Q: What does r²SCAN give for As_P (site 3 of 3) in monoclinic SrPt4P6 (No. 15) (1 out of 24)?
A: The a-axis length is 8.322 Å, the lattice parameter b is 8.021 Å, the unit cell dimension c is 11.52 Å, the average nearest-neighbor distance at the 4-coordinate dopant site is 2.425 Å and the relative variation of the volume per atom is 0.555 %.

Task: estimate the HSE06 result for the rhombohedral Mo3N2 (10-11) surface (No. 166) (4.9 Å thick layer).
Answer: calculated Eg 0.00 eV